First-principles data

Q: What does DFT-LDA give for trigonal TaSeS (#156)?
A: The mean atomic volume is 18.9 Å³ per atom.